DFT results

HgGaSbTe [R3m] by r2SCAN50 -> V/N 30.5 Å³ per atom
HfVF6 [Fm-3m] by LDA (remark: doubtful: it includes the strain energy of another functional's geometry) -> formation energy -3.43 eV/atom